Simulation summary

Ta2Al, (101) film, about 10 Å thick, with B for the outermost Al by PBEsol -> average nearest-neighbor distance 2.416 angstrom, separation of the outermost nuclei along the surface normal 8.028 angstrom, shortest interatomic distance between a substituted site and the remainder of the film 2.256 angstrom